cubic Sn3Y (Pm-3m), (111) surface, film 10.6 angstroms in thickness by DFT (LDA) → workfunction 4.1 eV
orthorhombic NiGe (Pnma), (100) surface, 7.9 Å film by rSCAN → workfunction 4.8 eV